With DFT-r2SCAN, we obtain for triclinic OsSi<sub>4</sub>P<sub>4</sub> (P1, No. 1) (+3% uniaxial deformation along [010]) a V/N of 17 Å3/atom.
With DFT-PBEsol, we obtain for orthorhombic GaHBr (Immm, No. 71) (remark: without LO-TO splitting) a highest-frequency Γ mode without LO–TO splitting of 4170 cm-1.
With DFT-PBEsol, we obtain for BaSnF6 (Fm-3m, no. 225) an ε<sub>s</sub> of 5.
Calculations on tetragonal TlRb<sub>2</sub>CsCl<sub>4</sub> (I4/mmm, No. 139) with DFT-PBEsol yield a bulk elastic modulus of 17 GPa.
Calculations on InP (biaxial ε<sub>∥</sub> = -2%, (110) plane) with DFT-HSE06 yield a computed minimum direct energy gap of 1.408 eV, a total energy per atom referenced to zero strain of 8.939 meV per atom and a mean in-plane stress (negative in compression) of -2.816 GPa. Measurements on unstrained InP (zincblende, F-43m) find a band gap of 1.34 eV (300 K).
With r2SCAN+SOC, we obtain for orthorhombic CoIrMoW (Pmmm, No. 47) (biaxial ε<sub>∥</sub> = -1.2%, (001) plane) a DOS near E<sub>F</sub> (about ±0.2 eV) of 0.536 states/eV per atom, an average electron speed at the Fermi level of 5.933 10⁵ m/s, a total energy per atom referenced to zero strain of 7.094 meV per atom and a mean in-plane stress (negative in compression) of -6.898 GPa.
With DFT-PBEsol, we obtain for MgScB4 (Pmma) (2 + 2 superlattice) an electron-phonon resistivity at 300 K of 11 μΩ-cm.
With r2SCAN0, we obtain for trigonal Ga<sub>4</sub>InBAs<sub>6</sub> (P3m1, No. 156) a computed E<sub>gap</sub> of 1.0 eV.